Simulation summary

Q: What does PET-OMAD-S+D3(BJ) (machine-learned potential) give for CsRbK2Sr4Bi4 (I4mm) (+1.6% biaxial strain in the (001) plane, other dimensions held)?
A: The strain energy E_s is 2.229 meV per atom and the avg. in-plane stress (+ = tension) is 0.497 GPa.

Task: estimate the MACE-MPA-0 (machine-learned potential) result for ordered Mg0.2Cd0.8O (#87) (uniaxial strain ε = -1% along [100]).
Answer: strain energy E_s 0.491 meV per atom and σ (uniaxial, tension positive) -1.240 GPa

Q: What does DFT (LDA) give for a sheet of Bi2O2ClBr (-1% biaxial strain in its plane)?
A: The strain energy E_s is 2.125 meV per atom and the average in-plane stress σ_2D (+ tensile, − compressive) is -1.404 N/m.

Q: What does PET-OMat-S+D3(BJ) (machine-learned potential) give for kesterite SnZnCu2Se4 (+2.25% equibiaxial strain in (110))?
A: The strain energy E_s is 7.708 meV per atom and the avg. in-plane stress (+ = tension) is 2.373 GPa.

Task: estimate the DFT-PBEsol result for NbTaN (#8) ((001) in-plane biaxial strain of +1.5%, no out-of-plane cell relaxation) (remark: doubtful).
Answer: strain energy E_s 11.19 meV per atom

Task: estimate the SevenNet-l3i5 (machine-learned potential) result for La4N2O3 (#12) (+2.4% equibiaxial strain in (001)).
Answer: strain energy E_s 8.726 meV per atom and avg. in-plane stress (+ = tension) 2.828 GPa

Q: What does rVV10 give for C4Cl3CoO4Si (#146) (uniaxial strain ε = +0.75% along [11-20])?
A: The strain energy E_s is 0.017 meV per atom and the σ (uniaxial, tension positive) is 0.039 GPa.

Q: What does MACE-MPA-0 (machine-learned potential) give for L10 NiFe (P4/mmm) (+4.5% shear strain between [001] and [110])?
A: The strain energy E_s is 8.296 meV per atom and the tangential stress is 5.194 GPa.

Q: What does PET-OMat-S (machine-learned potential) give for AlFe4Co8Si3 (#221) (+3% equibiaxial strain in (001))?
A: The strain energy E_s is 12.81 meV per atom and the avg. in-plane stress (+ = tension) is 6.526 GPa.

Task: estimate the rSCAN result for AlLaF6 (#225) (uniaxial strain ε = -2% along [110]).
Answer: strain energy E_s 1.060 meV per atom and σ (uniaxial, tension positive) -0.869 GPa

Q: What does DFT-PBEsol give for La4AgS7 (C2/m) (+2.4% biaxial strain in the (010) plane)?
A: The strain energy E_s is 8.497 meV per atom and the avg. in-plane stress (+ = tension) is 2.333 GPa.

Q: What does MACE-MPA-0 (machine-learned potential) give for Zr3Ni4Si3Ge (Imm2) (-1% biaxial strain in the (001) plane)?
A: The strain energy E_s is 2.893 meV per atom and the avg. in-plane stress (+ = tension) is -3.217 GPa.

Task: estimate the PET-OMat-S (machine-learned potential) result for ZrSc2Cd (#123) (+0.75% equibiaxial strain in (001)).
Answer: strain energy E_s 0.533 meV per atom and avg. in-plane stress (+ = tension) 0.508 GPa

Task: estimate the PET-OMat-S (machine-learned potential) result for PtS (P42/m) (+1.5% shear strain between [100] and [001]).
Answer: strain energy E_s 0.598 meV per atom and tangential stress 0.734 GPa

Q: What does GFN1-xTB (tight binding) give for HfZrTi6N8 (Fmmm) (+4.5% shear strain between [100] and [010])?
A: The strain energy E_s is 6.380 meV per atom and the tangential stress is 4.791 GPa.

Task: estimate the SOGGA result for Ca3SiO (#74) (uniaxial strain ε = -1% along [010]).
Answer: strain energy E_s 0.874 meV per atom and σ (uniaxial, tension positive) -1.288 GPa

Q: What does DFT-PBEsol give for Sc5Ge3 (P63/mcm) (+1.5% biaxial strain in the (0001) plane)?
A: The strain energy E_s is 6.529 meV per atom and the avg. in-plane stress (+ = tension) is 3.454 GPa.

Q: What does PET-OMat-S (machine-learned potential) give for Ag2EuSi2 (#139) ((110) in-plane biaxial strain of +1.6%, no out-of-plane cell relaxation)?
A: The strain energy E_s is 5.527 meV per atom and the avg. in-plane stress (+ = tension) is 2.694 GPa.

Task: estimate the CHGNet 0.3.0 (machine-learned potential) result for Ba2YFe3O8 (P4/mmm) (-2.25% biaxial strain in the (100) plane, other dimensions held).
Answer: strain energy E_s 9.581 meV per atom and avg. in-plane stress (+ = tension) -5.430 GPa

Task: estimate the EAM (force field) result for Ni2Co3Pd2 (#160) (-1% equibiaxial strain in (11-20)).
Answer: strain energy E_s 2.143 meV per atom and avg. in-plane stress (+ = tension) -2.804 GPa

Task: estimate the optPBE-vdW result for GaIn5As2Sb4 (#8) ((010) in-plane biaxial strain of +1%, no out-of-plane cell relaxation).
Answer: strain energy E_s 1.878 meV per atom and avg. in-plane stress (+ = tension) 0.905 GPa

Q: What does MACE-MPA-0 (machine-learned potential) give for SnPtS4 (P-4m2) (+3% uniaxial strain along [001], other dimensions held)?
A: The strain energy E_s is 4.468 meV per atom and the σ (uniaxial, tension positive) is 2.051 GPa.

Task: estimate the DFT-PBEsol result for Y4Ba3O9 (#146) (+1.2% equibiaxial strain in (0001)).
Answer: strain energy E_s 3.294 meV per atom and avg. in-plane stress (+ = tension) 2.813 GPa

Task: estimate the SevenNet-l3i5 (machine-learned potential) result for Al2NiCoIr2Hf2 (#115) (uniaxial strain ε = -1% along [100]).
Answer: strain energy E_s -1.577 meV per atom and σ (uniaxial, tension positive) -0.409 GPa